First-principles data

wurtzite ZnO in P63mc, In on Zn's site next to N on O's site, charge +1, spin 1/2, about C1 symmetry, nucleus: Zn with 3 O at 1.95 to 1.99 Å and 1 N at 1.99 Å, 1.99 Å from the atom with the most spin | HSE06 (remark: the isotropic part lacks core polarization) | isotropic ⁶⁷Zn hyperfine coupling a -14.1 MHz | axial ⁶⁷Zn hyperfine coupling b (A∥ = a + 2b) 3.73 MHz
GaInO4Zn in P2/m, N on the O site next to N on the O site, Ga and Zn ordered in rows, charge +2, spin 1, on the O site with 2 Ga and 2 Zn at a mean 1.99 Å and the O site with 3 In and 1 Zn at a mean 2.12 Å, about C1 symmetry, nucleus: Zn with 3 O at 1.89 to 2.02 Å and 2 N at 2.01 to 2.19 Å, 2.01 Å from the atom with the most spin | HSE06 (remark: the ground state is unsure; the isotropic part lacks core polarization) | isotropic ⁶⁷Zn hyperfine coupling a -12.9 MHz | axial ⁶⁷Zn hyperfine coupling b (A∥ = a + 2b) 2.78 MHz